First-principles data

Pd3Pt4Au2 (P3m1, No. 156) was studied in r²SCAN, where its magnetisation equals 0.11 T and its spin polarisation at Fermi level equals -21 %.
Within r²SCAN, Ba6NiRh (R-3) is found to have a magnetisation of 0.032 T and a spin polarisation at Fermi level of -8 %.
Within r²SCAN, PaFeNiH6 (P-6m2, No. 187) is found to have a magnetisation of 0.080 T and a spin polarisation at Fermi level of -69 %.
Fe3(P2O7)2 (P1) was studied in r2SCAN+U, where its magnetisation equals 0.17 T.